Computed values

formula & symmetry & functional & result \\
\hline
Rb3U2NpSe6 & C2/m & r²SCAN+rVV10 & electron mass (along b) 0.50 m_e; electron mass (normal to the bc plane) 0.57 m_e; electron mass (along c) 0.76 m_e \\
Fe7C3 & P63mc & r2SCAN & mean Bader charge (Fe) 0.54 e; mean Bader charge (C) -1.26 e \\